First-principles data

## clean (0001) facet of Ru, reaction PhSH → S* + C6H5* + H* (in which further bonds part too; PhSH = benzenethiol), at a gas pressure of 10 Pa, in a 1.01 nm² simulation cell
transition-state theory on r²SCAN+rVV10 results
remark: this method missed its lab check on sticking probabilities; with estimated vibrations
log10 of the prefactor of the reaction from the adsorbed state in s⁻¹ (250 °C): 12.5
log10 of the rate constant of the reaction from the adsorbed state in s⁻¹ (250 °C): 6.4

## clean (110) facet of W, reaction Hf(OtBu)4 → Hf(OtBu)3* + OtBu* (Hf(OtBu)4 = tetrakis(tert-butoxo)hafnium) at a full inhibitor layer of 3-hexyne (bound by hexyne → C6H9* + ½ H2; 3.4 per nm²), at a gas pressure of 10 Pa, in a 1.48 nm² simulation cell
transition-state theory on r²SCAN+rVV10 results
remark: not checked against measurements; a surface atom is drawn up, over an unknown barrier; from a constrained structure, not a true saddle; with estimated vibrations
log10 of the prefactor of the reaction from the adsorbed state in s⁻¹ (250 °C): 9.8
log10 of the rate constant of the reaction from the adsorbed state in s⁻¹ (250 °C): -42.8

## amorphous SiO2 with 4.1 OH per nm², reaction APTES → C9H22NO3Si* + H* (by N-H scission, opening one of the surface's Si-O bonds; APTES = (3-aminopropyl)triethoxysilane), 1.45 nm² cell, gas at 10 Pa
transition-state theory on r²SCAN+rVV10 results
remark: this method missed its lab check on sticking probabilities; a lower path may exist; one patch of a glass that a learned potential made; the slab has a lower form; with estimated vibrations
log10 of the prefactor of the reaction from the adsorbed state in s⁻¹ (250 °C): 12.9
log10 of the rate constant of the reaction from the adsorbed state in s⁻¹ (250 °C): 1.4

## clean (110) facet of Mo, reaction Mo(NMe2)4 → Mo(NMe2)3* + NMe2* (Mo(NMe2)4 = tetrakis(dimethylamido)molybdenum) at a full inhibitor layer of bis(dimethylamino)dimethylsilane (bound by SiMe2(NMe2)2 → SiC6H17N2* + ½ H2; 2.0 per nm²), at a gas pressure of 10 Pa, in a 1.54 nm² simulation cell
transition-state theory on r²SCAN+rVV10 results
remark: not checked against measurements; an unconfirmed saddle; its electronic state is in doubt; the inhibitors move aside, over an unknown barrier; with estimated vibrations
log10 of the prefactor of the reaction from the adsorbed state in s⁻¹ (250 °C): 9.4
log10 of the rate constant of the reaction from the adsorbed state in s⁻¹ (250 °C): -9.0